According to rev-vdW-DF2, VHfCN in R3m (remark: doubtful: it includes the strain energy of another functional's geometry) has a formation energy from the elements of -1.20 eV atom⁻¹.

According to LDA+SOC, GaB3N2P2 in Pmm2 (remark: doubtful: it includes the strain energy of another functional's geometry) has a formation energy from the elements of -0.13 eV atom⁻¹.